Computed values

compound; case; theory; remark; result
Ga-Zn-O in the amorphous phase (Ga:Zn at. ratio 1:2); "O atom (neighbours Zn at 1.97 Å (which has 4 O), Zn at 1.98 Å (4 O), Zn at 2.02 Å (3 O), Zn at 2.05 Å (4 O); 3.86 Å from the defect) at an O vacancy holding one H (charge 0; as H on metal; the missing O was bonded to 1 Ga and 3 Zn; nearest metals Zn at 1.7 Å, Zn at 2.0 Å, Zn at 2.1 Å, Ga at 2.2 Å and Zn at 3.3 Å)"; DFT-r2SCAN; "a learned potential made the glass; this form is never the stable one in HSE06"; "net s spin on the atom (in its PAW sphere) 0.004 electrons; net p spin on the atom (in its PAW sphere) 0.034 electrons"
low-density a-InGaZnO4 (ρ = 5.53 g/cm³); "O atom (neighbours Ga at 1.85 Å (which has 5 O), In at 2.10 Å (4 O), In at 2.11 Å (5 O); 2.75 Å from the defect) at an O vacancy holding one H (charge 0; as H on metal; the missing O was bonded to 2 In and 1 Ga; nearest metals In at 1.7 Å, In at 2.1 Å, Ga at 2.9 Å, Zn at 3.0 Å and Ga at 3.1 Å)"; LAK on r²SCAN geometries; "a learned potential made the glass; it may ionize in a larger cell; this form is never the stable one in HSE06"; "net s spin on the atom (in its PAW sphere) 0.006 electrons; net p spin on the atom (in its PAW sphere) 0.057 electrons"
amorphous phase of In-Ga-Zn-O with 2:1:2 cation stoichiometry; "Zn atom (neighbours O at 1.90, 1.92 and 1.95 Å; nearest metal Ga at 2.88 Å; 1.6 Å from the defect) at an O vacancy with one H 3.8 Å away (charge 0; as H on metal; the missing O was bonded to 2 In and 1 Zn; the metals nearest to the vacant site are Zn at 1.6 Å, Ga at 1.8 Å, Zn at 2.2 Å, Zn at 3.1 Å and In at 3.1 Å)"; HSE06 on r²SCAN geometries; "a learned potential made the glass; this form is never the stable one in HSE06"; "net s spin on the atom (in its PAW sphere) 0.024 electrons; net p spin on the atom (in its PAW sphere) 0.041 electrons; net d spin on the atom (in its PAW sphere) 0.015 electrons"
amorphous In-Ga-Zn oxide (In:Ga:Zn = 1:4:1); "Zn atom (neighbours O at 1.92, 1.95 and 2.03 Å; nearest metal Ga at 2.56 Å; 2.07 Å from the defect) at an O vacancy with one H 3.7 Å away (charge 0; as H on metal; the missing O was bonded to 3 Ga; the metals nearest to the vacant site are Ga at 1.5 Å, Zn at 2.1 Å, Ga at 2.6 Å, Ga at 3.1 Å and In at 4.0 Å)"; LAK on r²SCAN geometries; "a learned potential made the glass; this form is never the stable one in HSE06"; "net s spin on the atom (in its PAW sphere) 0.058 electrons; net p spin on the atom (in its PAW sphere) 0.068 electrons; net d spin on the atom (in its PAW sphere) 0.016 electrons"
amorphous Ga2O3 (a-Ga2O3); "H atom (neighbours Ga at 1.59 Å (which has 3 O), Ga at 2.19 Å (4 O); nearest O at 2.46 and 2.58 Å) at an O vacancy holding one H (charge 0; as H on metal; the missing O was bonded to 3 Ga; nearest metals Ga at 1.9 Å, Ga at 2.1 Å, Ga at 2.1 Å, Ga at 3.1 Å and Ga at 3.6 Å)"; DFT-r2SCAN; "a learned potential made the glass; this form is never the stable one in HSE06"; net s spin on the atom (in its PAW sphere) 0.001 electrons
amorphous Ga-Zn oxide (Ga:Zn = 1:5); "Zn atom (neighbours O at 1.92, 1.94, 1.98 and 2.21 Å; nearest metal Zn at 2.82 Å; 5.4 Å from the defect) at an O vacancy holding one H (charge 0; as H on metal; the missing O was bonded to 4 Zn; nearest metals Zn at 1.9 Å, Zn at 2.0 Å, Zn at 2.1 Å, Zn at 2.4 Å and Zn at 3.6 Å)"; DFT-r2SCAN; "a learned potential made the glass; this form is never the stable one in HSE06"; "net s spin on the atom (in its PAW sphere) 0.003 electrons; net p spin on the atom (in its PAW sphere) 0.002 electrons; net d spin on the atom (in its PAW sphere) 0.001 electrons"
amorphous phase of In-Ga-Zn-O with 1:3:2 cation stoichiometry; "O atom (neighbours Ga at 1.86 Å (which has 3 O), Ga at 1.88 Å (4 O), Zn at 1.96 Å (4 O); 2.74 Å from the defect) at an O vacancy with one H 3.6 Å away (charge 0; as H on metal; the missing O was bonded to 1 Ga and 3 Zn; the metals nearest to the vacant site are Zn at 1.4 Å, Ga at 1.8 Å, Ga at 3.2 Å, Zn at 3.4 Å and Ga at 3.6 Å)"; LAK on r²SCAN geometries; "a learned potential made the glass; this form is never the stable one in HSE06"; "net s spin on the atom (in its PAW sphere) 0.006 electrons; net p spin on the atom (in its PAW sphere) 0.057 electrons"
Ga-Zn-O in the amorphous phase (Ga:Zn at. ratio 2:1); "H atom (neighbours Zn at 1.76 Å (which has 3 O), Ga at 1.80 Å (3 O); nearest O at 2.64 and 2.67 Å) at an O vacancy holding one H (charge 0; as H on metal; the missing O was bonded to 2 Ga and 1 Zn; nearest metals Ga at 1.8 Å, Zn at 2.0 Å, Ga at 2.4 Å, Ga at 2.6 Å and Zn at 3.2 Å)"; DFT-r2SCAN; "a learned potential made the glass; it may ionize in a larger cell; this form is never the stable one in HSE06"; net s spin on the atom (in its PAW sphere) 0.026 electrons
Ga-Zn-O in the amorphous phase (Ga:Zn at. ratio 1:1); "Zn atom (neighbours O at 1.92, 2.02 and 2.19 Å; nearest metal Zn at 2.78 Å; 2.73 Å from the defect) with the most spin in its sphere at an O vacancy holding one H (charge 0; as H on metal; the missing O was bonded to 1 Ga and 3 Zn; nearest metals Zn at 1.7 Å, Zn at 2.0 Å, Ga at 2.2 Å, Zn at 2.7 Å and Zn at 3.0 Å)"; DFT-r2SCAN; "a learned potential made the glass; it may ionize in a larger cell; this form is never the stable one in HSE06"; "net s spin on the atom (in its PAW sphere) 0.082 electrons; net p spin on the atom (in its PAW sphere) 0.050 electrons; net d spin on the atom (in its PAW sphere) 0.005 electrons"
Ga-Zn-O in the amorphous phase (Ga:Zn at. ratio 5:1); "Ga atom (neighbours O at 1.82, 1.86 and 1.87 Å; nearest metal Ga at 3.13 Å; 1.76 Å from the defect) with the most spin in its sphere at an O vacancy with one H 2.3 Å away (charge 0; as H on metal; the missing O was bonded to 3 Ga; the metals nearest to the vacant site are Ga at 1.8 Å, Ga at 2.0 Å, Ga at 2.2 Å, Ga at 3.1 Å and Zn at 3.4 Å)"; DFT-r2SCAN; "a learned potential made the glass; this form is never the stable one in HSE06"; "net s spin on the atom (in its PAW sphere) 0.103 electrons; net p spin on the atom (in its PAW sphere) 0.121 electrons; net d spin on the atom (in its PAW sphere) 0.005 electrons"
amorphous phase of In-Ga-Zn-O with 2:3:1 cation stoichiometry; "O atom (neighbours In at 2.06 Å (which has 4 O), In at 2.18 Å (5 O), In at 2.20 Å (6 O); 3.26 Å from the defect) at an O vacancy holding one H (charge 0; as H on metal; the missing O was bonded to 2 In and 2 Ga; nearest metals Ga at 2.0 Å, Ga at 2.0 Å, In at 2.5 Å, In at 2.5 Å and In at 3.5 Å)"; HSE06 on r²SCAN geometries; "a learned potential made the glass; this form is never the stable one in HSE06"; "net s spin on the atom (in its PAW sphere) 0.006 electrons; net p spin on the atom (in its PAW sphere) 0.045 electrons"
In-Zn-O in the amorphous phase (In:Zn at. ratio 2:1); "In atom (neighbours O at 2.09, 2.12, 2.14 and 2.19 Å; H at 2.35 Å; nearest metal Zn at 3.11 Å; 2.16 Å from the defect) at an O vacancy holding one H (charge 0; as H on metal; the missing O was bonded to 2 In and 1 Zn; nearest metals In at 2.1 Å, In at 2.2 Å, Zn at 2.8 Å, In at 3.5 Å and Zn at 3.7 Å)"; HSE06 on r²SCAN geometries; "a learned potential made the glass; it may ionize in a larger cell; this form is never the stable one in HSE06"; "net s spin on the atom (in its PAW sphere) 0.006 electrons; net p spin on the atom (in its PAW sphere) 0.004 electrons; net d spin on the atom (in its PAW sphere) 0.002 electrons"